First-principles data

Compound & Symmetry & Method & Remark & HfTi3C2N2–HfZr3C2N2 mixing energy (R-3m endmembers as reference) [meV/atom] \\
\hline
HfZr2TiC2N2 & C2/m & SOGGA & doubtful: it includes the strain energy of another functional's geometry & 36.08 \\